First-principles data

crystal  symmetry  method  calculated direct band gap with SOC [eV]
YSb3O9  Cmcm  r²SCAN  2.46